Relaxed structures from a DFT study of Ir(cod)Cp adsorbed on Ir(211) precovered with 7.7 CO per nm²

They can include metastable forms and reference structures, such as a clean host or a free molecule. Learned potentials proposed many of the starting structures, and made any amorphous part.

A slab (C27H17Ir121O14), relaxed in rev-vdW-DF2 with the first 60 atoms held:
179
Lattice="13.643 0 0 -2.7286 13.3674 0 0 0 30" pbc="T T F"
Ir 6.822 0 6
Ir -0.273 1.337 6
Ir 6.276 2.674 6
Ir -0.819 4.01 6
Ir 5.73 5.347 6
Ir -1.364 6.684 6
Ir 5.184 8.02 6
Ir -1.91 9.357 6
Ir 4.639 10.694 6
Ir -2.456 12.031 6
Ir 2.183 0.446 6.788
Ir 8.732 1.782 6.788
Ir 1.637 3.119 6.788
Ir 8.186 4.456 6.788
Ir 1.091 5.792 6.788
Ir 7.64 7.129 6.788
Ir 0.546 8.466 6.788
Ir 7.094 9.803 6.788
Ir 0 11.139 6.788
Ir 6.549 12.476 6.788
Ir 11.187 0.891 7.575
Ir 4.093 2.228 7.575
Ir 10.642 3.565 7.575
Ir 3.547 4.901 7.575
Ir 10.096 6.238 7.575
Ir 3.002 7.575 7.575
Ir 9.55 8.912 7.575
Ir 2.456 10.248 7.575
Ir 9.004 11.585 7.575
Ir 1.91 12.922 7.575
Ir 0 0 8.363
Ir 6.549 1.337 8.363
Ir -0.546 2.674 8.363
Ir 6.003 4.01 8.363
Ir -1.091 5.347 8.363
Ir 5.457 6.684 8.363
Ir -1.637 8.02 8.363
Ir 4.912 9.357 8.363
Ir -2.183 10.694 8.363
Ir 4.366 12.031 8.363
Ir 9.004 0.446 9.151
Ir 1.91 1.782 9.151
Ir 8.459 3.119 9.151
Ir 1.364 4.456 9.151
Ir 7.913 5.792 9.151
Ir 0.819 7.129 9.151
Ir 7.367 8.466 9.151
Ir 0.273 9.803 9.151
Ir 6.822 11.139 9.151
Ir -0.273 12.476 9.151
Ir 4.366 0.891 9.938
Ir 10.914 2.228 9.938
Ir 3.82 3.565 9.938
Ir 10.369 4.901 9.938
Ir 3.274 6.238 9.938
Ir 9.823 7.575 9.938
Ir 2.729 8.912 9.938
Ir 9.277 10.248 9.938
Ir 2.183 11.585 9.938
Ir 8.732 12.922 9.938
Ir 13.351 1.333 10.711
Ir 6.256 2.662 10.716
Ir 12.811 4.006 10.707
Ir 5.714 5.337 10.697
Ir 12.257 6.681 10.71
Ir 5.164 8.023 10.698
Ir 11.715 9.359 10.714
Ir 4.623 10.703 10.71
Ir 11.177 12.028 10.713
Ir 4.085 13.365 10.718
Ir 2.167 0.434 11.484
Ir 8.71 1.787 11.521
Ir 1.62 3.117 11.482
Ir 8.168 4.44 11.472
Ir 1.074 5.782 11.483
Ir 7.627 7.128 11.456
Ir 0.528 8.468 11.479
Ir 7.076 9.817 11.478
Ir -0.018 11.136 11.512
Ir 6.53 12.472 11.52
Ir 11.168 0.896 12.31
Ir 4.087 2.216 12.294
Ir 10.629 3.564 12.301
Ir 3.532 4.897 12.301
Ir 10.1 6.237 12.289
Ir 3.003 7.569 12.294
Ir 9.551 8.922 12.289
Ir 2.432 10.242 12.319
Ir 9.002 11.59 12.303
Ir 1.903 12.91 12.306
Ir 13.629 0.019 13.075
Ir 6.526 1.338 13.056
Ir 13.092 2.663 13.078
Ir 5.984 4.029 13.079
Ir -1.095 5.358 13.061
Ir 5.467 6.681 13.071
Ir 11.997 8.001 13.081
Ir 4.91 9.346 13.056
Ir 11.448 10.684 13.054
Ir 4.34 12.015 13.069
Ir 7.86 5.806 13.749
Ir 7.326 8.442 13.749
Ir 1.877 1.772 13.769
Ir 0.801 7.116 13.767
Ir 8.932 0.44 13.979
Ir 8.371 3.151 13.993
Ir 1.281 4.442 13.992
Ir 0.201 9.748 13.993
Ir 6.762 11.097 13.983
Ir -0.367 12.49 13.991
Ir 4.379 0.9 14.6
Ir 10.918 2.244 14.607
Ir 3.781 3.538 14.596
Ir 10.434 4.935 14.594
Ir 3.307 6.241 14.565
Ir 9.674 7.549 14.641
Ir 2.766 8.895 14.586
Ir 9.33 10.245 14.597
Ir 2.164 11.58 14.617
Ir 8.766 12.932 14.602
C 8.323 0.349 15.72
C 7.733 3.37 15.714
C 0.699 4.251 15.728
C -0.381 9.428 15.712
C -0.949 12.529 15.743
C 6.48 10.872 15.782
C 11.022 5.342 16.308
H 6.042 8.13 16.282
C 4.747 0.94 16.421
C 3.727 3.621 16.437
C 9.086 7.437 16.39
C 9.774 10.215 16.401
C 9.018 13.011 16.442
C 10.978 2.432 16.456
C 4.408 6.599 16.512
C 4.992 7.922 16.478
C 3.919 8.903 16.477
C 2.212 11.423 16.453
C 2.914 6.729 16.647
H 5.001 5.699 16.651
C 2.619 8.187 16.668
H 4.1 9.946 16.71
O 7.971 0.295 16.821
O 7.33 3.534 16.789
O 0.389 4.125 16.837
O -0.697 9.219 16.808
O 6.351 10.75 16.932
O -1.282 12.555 16.851
H 2.278 6 17.151
H 1.747 8.604 17.174
O 11.455 5.607 17.35
O 5.011 0.986 17.549
O 8.631 7.35 17.456
O 10.077 10.196 17.52
O 11.005 2.538 17.609
O 3.668 3.708 17.598
O 2.239 11.282 17.611
O 9.191 13.059 17.587
Ir 4.158 7.713 18.476
H 6.316 6.162 18.807
H 4.733 10.287 18.995
H 6.96 9.485 19.258
H 4.198 5.24 19.497
C 5.74 6.749 19.533
C 4.868 9.38 19.595
C 4.472 6.21 19.93
H 2.766 9.401 20.042
C 6.287 9.158 20.065
H 7.636 7.469 20.228
C 3.698 8.853 20.228
C 6.572 7.682 20.399
H 6.503 9.811 20.93
H 2.75 6.148 21.171
C 3.78 6.533 21.237
H 6.375 7.47 21.461
C 3.739 8.046 21.52
H 4.262 5.983 22.067
H 2.846 8.282 22.116
H 4.603 8.359 22.124

A slab (C27H17Ir121O14), relaxed in rev-vdW-DF2 with the first 60 atoms held:
179
Lattice="13.643 0 0 -2.7286 13.3674 0 0 0 30" pbc="T T F"
Ir 6.822 0 6
Ir -0.273 1.337 6
Ir 6.276 2.674 6
Ir -0.819 4.01 6
Ir 5.73 5.347 6
Ir -1.364 6.684 6
Ir 5.184 8.02 6
Ir -1.91 9.357 6
Ir 4.639 10.694 6
Ir -2.456 12.031 6
Ir 2.183 0.446 6.788
Ir 8.732 1.782 6.788
Ir 1.637 3.119 6.788
Ir 8.186 4.456 6.788
Ir 1.091 5.792 6.788
Ir 7.64 7.129 6.788
Ir 0.546 8.466 6.788
Ir 7.094 9.803 6.788
Ir 0 11.139 6.788
Ir 6.549 12.476 6.788
Ir 11.187 0.891 7.575
Ir 4.093 2.228 7.575
Ir 10.642 3.565 7.575
Ir 3.547 4.901 7.575
Ir 10.096 6.238 7.575
Ir 3.002 7.575 7.575
Ir 9.55 8.912 7.575
Ir 2.456 10.248 7.575
Ir 9.004 11.585 7.575
Ir 1.91 12.922 7.575
Ir 0 0 8.363
Ir 6.549 1.337 8.363
Ir -0.546 2.674 8.363
Ir 6.003 4.01 8.363
Ir -1.091 5.347 8.363
Ir 5.457 6.684 8.363
Ir -1.637 8.02 8.363
Ir 4.912 9.357 8.363
Ir -2.183 10.694 8.363
Ir 4.366 12.031 8.363
Ir 9.004 0.446 9.151
Ir 1.91 1.782 9.151
Ir 8.459 3.119 9.151
Ir 1.364 4.456 9.151
Ir 7.913 5.792 9.151
Ir 0.819 7.129 9.151
Ir 7.367 8.466 9.151
Ir 0.273 9.803 9.151
Ir 6.822 11.139 9.151
Ir -0.273 12.476 9.151
Ir 4.366 0.891 9.938
Ir 10.914 2.228 9.938
Ir 3.82 3.565 9.938
Ir 10.369 4.901 9.938
Ir 3.274 6.238 9.938
Ir 9.823 7.575 9.938
Ir 2.729 8.912 9.938
Ir 9.277 10.248 9.938
Ir 2.183 11.585 9.938
Ir 8.732 12.922 9.938
Ir 6.797 0.004 10.703
Ir 13.352 1.337 10.714
Ir 6.26 2.679 10.715
Ir 12.814 4.011 10.714
Ir 5.72 5.345 10.72
Ir 12.26 6.678 10.71
Ir 5.165 8.004 10.713
Ir 11.72 9.352 10.707
Ir 4.629 10.689 10.692
Ir 11.167 12.027 10.71
Ir 2.166 0.451 11.482
Ir 8.711 1.791 11.474
Ir 1.615 3.114 11.511
Ir 8.168 4.449 11.521
Ir 1.079 5.781 11.486
Ir 7.62 7.13 11.52
Ir 0.527 8.465 11.481
Ir 7.078 9.781 11.476
Ir -0.017 11.133 11.482
Ir 6.535 12.474 11.457
Ir 11.191 0.898 12.29
Ir 4.071 2.241 12.303
Ir 10.627 3.566 12.305
Ir 3.538 4.892 12.31
Ir 10.079 6.235 12.309
Ir 2.995 7.584 12.311
Ir 9.546 8.91 12.297
Ir 2.448 10.247 12.295
Ir 9.012 11.581 12.288
Ir 1.912 12.921 12.299
Ir 13.074 2.666 13.048
Ir 6.538 1.314 13.078
Ir 5.979 3.997 13.058
Ir 12.541 5.37 13.081
Ir 5.433 6.687 13.07
Ir 12.002 8.005 13.073
Ir 4.908 9.372 13.061
Ir -2.184 10.706 13.064
Ir 4.375 12.034 13.078
Ir 10.907 13.348 13.084
Ir 6.773 11.145 13.748
Ir 8.964 0.416 13.75
Ir 0.792 7.132 13.77
Ir -0.291 12.463 13.769
Ir 1.823 1.738 13.991
Ir 8.386 3.061 13.996
Ir 1.266 4.46 13.991
Ir 7.844 5.774 13.978
Ir 7.301 8.49 13.98
Ir 0.2 9.788 13.982
Ir 4.328 0.877 14.597
Ir 10.954 2.219 14.593
Ir 3.844 3.57 14.609
Ir 10.378 4.895 14.605
Ir 3.229 6.244 14.611
Ir 9.858 7.585 14.601
Ir 2.753 8.928 14.574
Ir 9.351 10.28 14.594
Ir 2.208 11.587 14.555
Ir 8.587 12.893 14.636
C 1.28 1.431 15.731
C 7.869 2.632 15.718
C 0.643 4.483 15.73
C 7.233 5.631 15.717
C -0.412 9.608 15.706
C 6.988 8.596 15.792
C 9.896 10.649 16.332
H 5.543 10.928 16.284
C 4.333 0.76 16.442
C 11.436 2.177 16.39
C 4.181 3.663 16.435
C 10.077 7.741 16.441
C 8.018 12.777 16.392
C 10.489 4.889 16.462
C 3.158 6.405 16.45
C 3.886 9.384 16.471
C 4.499 10.713 16.507
C 3.444 11.707 16.462
H 3.644 12.763 16.625
H 4.448 8.482 16.689
C 2.16 11.025 16.698
O 0.982 1.225 16.829
O 7.561 2.34 16.796
O 0.278 4.514 16.826
O 6.878 5.546 16.814
O -0.751 9.486 16.808
C 2.458 9.575 16.786
O 6.848 8.654 16.944
H 1.781 8.828 17.197
H 1.288 11.475 17.171
O 10.293 10.892 17.393
O 11.776 2.156 17.496
O 7.583 12.678 17.464
O 4.329 0.653 17.6
O 4.431 3.722 17.564
O 10.549 4.883 17.618
O 3.092 6.529 17.606
O 10.227 7.835 17.586
Ir 3.725 10.508 18.512
H 6.382 10.577 18.894
H 5.21 12.671 19.047
C 5.535 10.61 19.59
C 4.84 11.865 19.694
H 1.332 10.614 19.785
H 2.587 8.568 19.987
H 5.995 8.648 20.247
C 2.36 10.701 20.162
C 3.1 9.488 20.293
H 2.069 12.781 20.462
C 5.598 9.575 20.689
C 2.636 11.968 20.942
H 6.967 0.059 21.043
C 4.133 12.335 20.959
C 4.216 9.295 21.311
H 6.325 9.884 21.464
H 4.186 8.261 21.683
H 4.632 11.91 21.843
H 2.24 11.88 21.971
H 4.038 9.942 22.183

A slab (C27H17Ir121O14), relaxed in rev-vdW-DF2 with the first 60 atoms held:
179
Lattice="13.643 0 0 -2.7286 13.3674 0 0 0 30" pbc="T T F"
Ir 6.822 0 6
Ir -0.273 1.337 6
Ir 6.276 2.674 6
Ir -0.819 4.01 6
Ir 5.73 5.347 6
Ir -1.364 6.684 6
Ir 5.184 8.02 6
Ir -1.91 9.357 6
Ir 4.639 10.694 6
Ir -2.456 12.031 6
Ir 2.183 0.446 6.788
Ir 8.732 1.782 6.788
Ir 1.637 3.119 6.788
Ir 8.186 4.456 6.788
Ir 1.091 5.792 6.788
Ir 7.64 7.129 6.788
Ir 0.546 8.466 6.788
Ir 7.094 9.803 6.788
Ir 0 11.139 6.788
Ir 6.549 12.476 6.788
Ir 11.187 0.891 7.575
Ir 4.093 2.228 7.575
Ir 10.642 3.565 7.575
Ir 3.547 4.901 7.575
Ir 10.096 6.238 7.575
Ir 3.002 7.575 7.575
Ir 9.55 8.912 7.575
Ir 2.456 10.248 7.575
Ir 9.004 11.585 7.575
Ir 1.91 12.922 7.575
Ir 0 0 8.363
Ir 6.549 1.337 8.363
Ir -0.546 2.674 8.363
Ir 6.003 4.01 8.363
Ir -1.091 5.347 8.363
Ir 5.457 6.684 8.363
Ir -1.637 8.02 8.363
Ir 4.912 9.357 8.363
Ir -2.183 10.694 8.363
Ir 4.366 12.031 8.363
Ir 9.004 0.446 9.151
Ir 1.91 1.782 9.151
Ir 8.459 3.119 9.151
Ir 1.364 4.456 9.151
Ir 7.913 5.792 9.151
Ir 0.819 7.129 9.151
Ir 7.367 8.466 9.151
Ir 0.273 9.803 9.151
Ir 6.822 11.139 9.151
Ir -0.273 12.476 9.151
Ir 4.366 0.891 9.938
Ir 10.914 2.228 9.938
Ir 3.82 3.565 9.938
Ir 10.369 4.901 9.938
Ir 3.274 6.238 9.938
Ir 9.823 7.575 9.938
Ir 2.729 8.912 9.938
Ir 9.277 10.248 9.938
Ir 2.183 11.585 9.938
Ir 8.732 12.922 9.938
Ir 6.815 -0.001 10.717
Ir 13.349 1.338 10.712
Ir 6.255 2.664 10.717
Ir 12.811 4.008 10.711
Ir 5.712 5.338 10.699
Ir 12.26 6.675 10.713
Ir 5.171 8.021 10.694
Ir 11.713 9.354 10.709
Ir 4.616 10.7 10.712
Ir 11.177 12.03 10.709
Ir 2.165 0.438 11.482
Ir 8.712 1.783 11.519
Ir 1.622 3.119 11.484
Ir 8.169 4.438 11.473
Ir 1.068 5.789 11.506
Ir 7.627 7.126 11.456
Ir 0.528 8.462 11.478
Ir 7.074 9.815 11.476
Ir -0.015 11.146 11.489
Ir 6.53 12.467 11.519
Ir 11.169 0.888 12.31
Ir 4.088 2.216 12.296
Ir 10.628 3.558 12.307
Ir 3.527 4.91 12.31
Ir 10.097 6.231 12.29
Ir 2.987 7.559 12.304
Ir 9.556 8.917 12.287
Ir 2.451 10.238 12.308
Ir 9.005 11.585 12.296
Ir 1.908 12.917 12.302
Ir 12.529 5.344 13.046
Ir 13.63 0.011 13.072
Ir 6.527 1.338 13.057
Ir 13.094 2.656 13.08
Ir 5.983 4.028 13.078
Ir 5.465 6.68 13.07
Ir 11.988 8.03 13.077
Ir 4.914 9.343 13.055
Ir -2.17 10.679 13.067
Ir 4.343 12.015 13.072
Ir 7.326 8.44 13.745
Ir 1.878 1.769 13.769
Ir 7.861 5.804 13.751
Ir 0.253 9.801 13.773
Ir 8.932 0.435 13.978
Ir 8.369 3.142 14.001
Ir 1.285 4.417 13.992
Ir 0.737 7.141 13.982
Ir 6.774 11.091 13.973
Ir -0.367 12.466 13.995
Ir 4.377 0.897 14.598
Ir 10.922 2.235 14.605
Ir 3.787 3.535 14.599
Ir 10.396 4.924 14.595
Ir 3.329 6.249 14.577
Ir 9.675 7.545 14.641
Ir 2.762 8.906 14.591
Ir 9.371 10.251 14.595
Ir 2.136 11.566 14.611
Ir 8.769 12.925 14.603
C 8.319 0.319 15.718
C 7.724 3.335 15.72
C 0.693 4.169 15.719
C 0.009 7.216 15.673
C 6.545 10.859 15.781
C -0.91 12.465 15.758
H 6.088 8.173 16.249
C 10.08 10.134 16.307
C 4.737 0.921 16.422
C 3.764 3.644 16.438
C 10.771 5.149 16.402
C 9.085 7.465 16.39
C 2.131 11.38 16.446
C 9.028 12.853 16.443
C 11.046 2.283 16.46
C 4.462 6.632 16.477
C 5.04 7.961 16.456
C 3.967 8.938 16.486
H 5.062 5.738 16.627
C 2.976 6.762 16.671
C 2.672 8.22 16.68
H 4.141 9.988 16.695
O 7.965 0.247 16.817
O 7.324 3.489 16.798
O 0.36 4.024 16.819
O -0.413 7.284 16.751
O 6.445 10.738 16.934
O -1.21 12.486 16.874
H 2.35 6.027 17.179
H 1.808 8.64 17.196
O 10.585 10.07 17.349
O 11.035 5.296 17.521
O 8.627 7.412 17.457
O 4.995 0.958 17.552
O 11.117 2.311 17.616
O 3.731 3.745 17.599
O 2.13 11.228 17.602
O 9.197 12.813 17.588
Ir 4.233 7.745 18.466
H 6.289 6.068 18.817
H 4.971 10.288 18.946
H 7.144 9.351 19.213
H 4.125 5.287 19.531
C 5.754 6.702 19.535
C 5.052 9.382 19.557
C 4.457 6.246 19.946
C 6.455 9.079 20.027
H 2.955 9.534 20.005
H 7.695 7.312 20.212
C 3.853 8.935 20.2
C 6.647 7.594 20.384
H 6.716 9.731 20.881
H 2.741 6.313 21.195
C 3.792 6.634 21.25
H 6.442 7.411 21.449
C 3.848 8.151 21.506
H 4.243 6.069 22.087
H 4.733 8.419 22.102
H 2.975 8.454 22.101

A slab (C27H17Ir121O14), relaxed in rev-vdW-DF2 with the first 60 atoms held:
179
Lattice="13.643 0 0 -2.7286 13.3674 0 0 0 30" pbc="T T F"
Ir 6.822 0 6
Ir -0.273 1.337 6
Ir 6.276 2.674 6
Ir -0.819 4.01 6
Ir 5.73 5.347 6
Ir -1.364 6.684 6
Ir 5.184 8.02 6
Ir -1.91 9.357 6
Ir 4.639 10.694 6
Ir -2.456 12.031 6
Ir 2.183 0.446 6.788
Ir 8.732 1.782 6.788
Ir 1.637 3.119 6.788
Ir 8.186 4.456 6.788
Ir 1.091 5.792 6.788
Ir 7.64 7.129 6.788
Ir 0.546 8.466 6.788
Ir 7.094 9.803 6.788
Ir 0 11.139 6.788
Ir 6.549 12.476 6.788
Ir 11.187 0.891 7.575
Ir 4.093 2.228 7.575
Ir 10.642 3.565 7.575
Ir 3.547 4.901 7.575
Ir 10.096 6.238 7.575
Ir 3.002 7.575 7.575
Ir 9.55 8.912 7.575
Ir 2.456 10.248 7.575
Ir 9.004 11.585 7.575
Ir 1.91 12.922 7.575
Ir 0 0 8.363
Ir 6.549 1.337 8.363
Ir -0.546 2.674 8.363
Ir 6.003 4.01 8.363
Ir -1.091 5.347 8.363
Ir 5.457 6.684 8.363
Ir -1.637 8.02 8.363
Ir 4.912 9.357 8.363
Ir -2.183 10.694 8.363
Ir 4.366 12.031 8.363
Ir 9.004 0.446 9.151
Ir 1.91 1.782 9.151
Ir 8.459 3.119 9.151
Ir 1.364 4.456 9.151
Ir 7.913 5.792 9.151
Ir 0.819 7.129 9.151
Ir 7.367 8.466 9.151
Ir 0.273 9.803 9.151
Ir 6.822 11.139 9.151
Ir -0.273 12.476 9.151
Ir 4.366 0.891 9.938
Ir 10.914 2.228 9.938
Ir 3.82 3.565 9.938
Ir 10.369 4.901 9.938
Ir 3.274 6.238 9.938
Ir 9.823 7.575 9.938
Ir 2.729 8.912 9.938
Ir 9.277 10.248 9.938
Ir 2.183 11.585 9.938
Ir 8.732 12.922 9.938
Ir 6.798 0.005 10.708
Ir 13.355 1.335 10.718
Ir 6.261 2.675 10.715
Ir 12.813 4.005 10.713
Ir 5.718 5.337 10.711
Ir 12.26 6.681 10.71
Ir 5.162 8.01 10.703
Ir 11.714 9.355 10.714
Ir 4.623 10.696 10.697
Ir 11.174 12.029 10.714
Ir 2.164 0.441 11.518
Ir 8.709 1.794 11.478
Ir 1.615 3.113 11.512
Ir 8.162 4.452 11.524
Ir 1.079 5.783 11.477
Ir 7.622 7.109 11.476
Ir 0.53 8.466 11.479
Ir 7.074 9.787 11.455
Ir -0.019 11.13 11.518
Ir 6.527 12.483 11.455
Ir 11.186 0.893 12.309
Ir 4.075 2.232 12.306
Ir 10.628 3.572 12.303
Ir 3.528 4.888 12.302
Ir 10.084 6.225 12.304
Ir 3.001 7.571 12.282
Ir 9.552 8.91 12.304
Ir 2.454 10.255 12.289
Ir 9.021 11.584 12.294
Ir 1.892 12.917 12.303
Ir 6.544 1.311 13.079
Ir 13.075 2.674 13.054
Ir 5.975 4.008 13.052
Ir 12.535 5.361 13.071
Ir 5.443 6.698 13.079
Ir -1.635 8.004 13.079
Ir 4.932 9.366 13.065
Ir 11.443 10.682 13.068
Ir 4.373 12.033 13.101
Ir 10.897 13.358 13.068
Ir 6.779 11.133 13.745
Ir 8.971 0.422 13.765
Ir 0.794 7.121 13.755
Ir 7.331 8.473 13.761
Ir 1.843 1.776 13.973
Ir 8.381 3.074 13.989
Ir 1.262 4.475 13.992
Ir 7.825 5.807 13.992
Ir 0.233 9.738 13.975
Ir -0.334 12.445 13.986
Ir 4.397 0.898 14.601
Ir 10.935 2.223 14.597
Ir 3.872 3.584 14.607
Ir 10.367 4.901 14.605
Ir 3.228 6.246 14.606
Ir 9.839 7.588 14.591
Ir 2.864 8.931 14.601
Ir 9.163 10.243 14.564
Ir 2.217 11.582 14.602
Ir 8.632 12.884 14.565
C 1.308 1.721 15.738
C 7.885 2.781 15.744
C 0.572 4.591 15.703
C 7.236 5.92 15.741
C -0.175 9.322 15.732
C -0.834 12.234 15.743
C 3.896 9.04 16.128
C 4.616 0.929 16.447
C 11.373 2.156 16.391
C 4.313 3.781 16.402
C 10.191 7.828 16.391
C 2.42 11.473 16.446
C 10.474 4.93 16.462
C 3.073 6.359 16.457
C 9.613 10.94 16.623
C 9.338 12.399 16.628
O 0.154 4.691 16.777
O 6.899 6.013 16.844
O -0.419 9.068 16.835
C 8.318 10.252 16.753
C 7.88 12.567 16.751
O 0.996 1.68 16.853
O 7.607 2.596 16.852
H 10.582 10.521 16.891
O -1.113 12.096 16.862
H 10.091 13.147 16.88
H 10.09 0.125 16.981
O 4.635 9.126 17.021
H 8.173 9.2 16.978
H 6.221 11.048 16.998
C 7.289 11.255 16.962
O 11.678 2.098 17.512
O 4.648 3.908 17.504
O 10.43 8.004 17.516
O 4.765 0.948 17.596
O 10.532 4.945 17.619
O 2.944 6.431 17.605
O 2.565 11.404 17.595
Ir 8.531 11.508 18.718
H 11.055 10.926 19.494
H 6.073 12.095 19.616
H 6.763 9.79 19.748
H 10.355 13.22 19.737
C 10.142 11.105 20.076
C 7.027 11.902 20.126
C 7.433 10.521 20.218
C 9.736 12.463 20.233
H 10.042 9.036 20.532
H 9.881 0.582 20.669
C 9.774 9.983 21.025
C 7.42 12.978 21.114
C 8.272 9.971 21.367
C 8.93 12.962 21.424
H 7.955 8.941 21.583
H 11.991 0.611 21.68
H 10.387 10.039 21.943
H 6.823 12.887 22.041
H 8.07 10.551 22.28
H 9.143 12.338 22.304

A slab (C27H17Ir121O14), relaxed in rev-vdW-DF2 with the first 60 atoms held:
179
Lattice="13.643 0 0 -2.7286 13.3674 0 0 0 30" pbc="T T F"
Ir 6.822 0 6
Ir -0.273 1.337 6
Ir 6.276 2.674 6
Ir -0.819 4.01 6
Ir 5.73 5.347 6
Ir -1.364 6.684 6
Ir 5.184 8.02 6
Ir -1.91 9.357 6
Ir 4.639 10.694 6
Ir -2.456 12.031 6
Ir 2.183 0.446 6.788
Ir 8.732 1.782 6.788
Ir 1.637 3.119 6.788
Ir 8.186 4.456 6.788
Ir 1.091 5.792 6.788
Ir 7.64 7.129 6.788
Ir 0.546 8.466 6.788
Ir 7.094 9.803 6.788
Ir 0 11.139 6.788
Ir 6.549 12.476 6.788
Ir 11.187 0.891 7.575
Ir 4.093 2.228 7.575
Ir 10.642 3.565 7.575
Ir 3.547 4.901 7.575
Ir 10.096 6.238 7.575
Ir 3.002 7.575 7.575
Ir 9.55 8.912 7.575
Ir 2.456 10.248 7.575
Ir 9.004 11.585 7.575
Ir 1.91 12.922 7.575
Ir 0 0 8.363
Ir 6.549 1.337 8.363
Ir -0.546 2.674 8.363
Ir 6.003 4.01 8.363
Ir -1.091 5.347 8.363
Ir 5.457 6.684 8.363
Ir -1.637 8.02 8.363
Ir 4.912 9.357 8.363
Ir -2.183 10.694 8.363
Ir 4.366 12.031 8.363
Ir 9.004 0.446 9.151
Ir 1.91 1.782 9.151
Ir 8.459 3.119 9.151
Ir 1.364 4.456 9.151
Ir 7.913 5.792 9.151
Ir 0.819 7.129 9.151
Ir 7.367 8.466 9.151
Ir 0.273 9.803 9.151
Ir 6.822 11.139 9.151
Ir -0.273 12.476 9.151
Ir 4.366 0.891 9.938
Ir 10.914 2.228 9.938
Ir 3.82 3.565 9.938
Ir 10.369 4.901 9.938
Ir 3.274 6.238 9.938
Ir 9.823 7.575 9.938
Ir 2.729 8.912 9.938
Ir 9.277 10.248 9.938
Ir 2.183 11.585 9.938
Ir 8.732 12.922 9.938
Ir 13.346 1.333 10.703
Ir 6.252 2.673 10.715
Ir 12.8 4.011 10.713
Ir 5.717 5.346 10.714
Ir 12.265 6.683 10.711
Ir 5.16 8.017 10.717
Ir 11.711 9.349 10.713
Ir 4.625 10.691 10.711
Ir 11.173 12.023 10.702
Ir 4.067 13.362 10.716
Ir 2.163 0.441 11.468
Ir 8.712 1.781 11.472
Ir 1.614 3.127 11.477
Ir 8.164 4.465 11.493
Ir 1.076 5.781 11.493
Ir 7.621 7.122 11.49
Ir 0.527 8.468 11.493
Ir 7.074 9.806 11.496
Ir -0.017 11.119 11.48
Ir 6.532 12.464 11.479
Ir 11.19 0.878 12.289
Ir 4.103 2.235 12.296
Ir 10.636 3.573 12.296
Ir 3.54 4.896 12.299
Ir 10.088 6.233 12.304
Ir 3.002 7.574 12.302
Ir 9.543 8.906 12.294
Ir 2.451 10.247 12.3
Ir 9.003 11.578 12.292
Ir 1.913 12.918 12.295
Ir 6.553 1.337 13.113
Ir 13.092 2.659 13.066
Ir 6.001 3.995 13.081
Ir 12.539 5.354 13.079
Ir 5.447 6.691 13.088
Ir 12.004 8.011 13.079
Ir 4.911 9.346 13.076
Ir 11.448 10.697 13.081
Ir 4.354 12.056 13.082
Ir -2.715 13.365 13.081
Ir 8.974 0.458 13.777
Ir 1.867 1.764 13.757
Ir 8.434 3.091 13.787
Ir 0.786 7.123 13.78
Ir 7.338 8.461 13.78
Ir -0.32 12.474 13.76
Ir 1.267 4.431 13.995
Ir 7.828 5.777 14.011
Ir 0.191 9.777 13.993
Ir 6.73 11.142 13.985
Ir 4.214 0.861 14.635
Ir 10.884 2.21 14.588
Ir 3.836 3.559 14.589
Ir 10.357 4.88 14.597
Ir 3.219 6.232 14.609
Ir 9.841 7.585 14.592
Ir 2.757 8.91 14.596
Ir 9.215 10.225 14.61
Ir 2.166 11.591 14.59
Ir 8.81 12.943 14.596
C 0.679 4.239 15.734
C 6.124 11.152 15.726
C 7.265 5.766 15.763
C -0.334 9.718 15.763
C 9.823 12.958 16.153
C 3.592 0.783 16.38
C 11.228 2.124 16.411
C 4.289 3.553 16.383
C 10.567 4.906 16.442
C 10.293 7.729 16.39
C 3.287 8.982 16.375
C 2.337 11.676 16.438
H 8.564 2.248 16.549
C 3.144 6.161 16.464
C 9.021 10.253 16.459
H 6.237 0.983 16.681
O 0.33 4.126 16.831
O 5.765 11.165 16.826
H 7.087 3.128 16.949
O 6.938 5.777 16.875
O -0.634 9.701 16.879
O 10.537 13.004 17.064
H 7.663 0.166 17.299
C 7.772 2.353 17.323
O 3.137 0.734 17.445
C 7.004 1.029 17.473
O 11.491 2.095 17.539
O 4.617 3.555 17.498
O 10.627 7.833 17.494
O 3.69 9.026 17.46
O 10.721 4.925 17.59
O 3.068 6.111 17.619
O 8.856 10.282 17.605
O 2.448 11.723 17.591
H 9.459 0.363 18.236
C 8.361 2.847 18.621
H 8.595 3.917 18.637
C 6.338 0.909 18.834
H 5.246 0.952 18.825
C 9.367 0.55 19.316
H 5.546 12.02 19.416
C 9.047 2.021 19.564
H 6.053 5.131 19.584
H 10.356 0.324 19.741
C 5.58 12.992 19.942
C 6.934 0.258 19.955
H 4.168 3.288 20.114
H 9.746 2.542 20.228
Ir 7.042 2.386 20.251
C 6.071 4.428 20.413
C 5.07 3.455 20.696
H 3.511 13.187 20.681
H 5.859 12.775 20.984
C 7.126 4.279 21.382
H 8.018 4.896 21.451
C 5.494 2.698 21.836
H 4.941 1.883 22.296
C 6.746 3.234 22.296
H 7.308 2.903 23.165
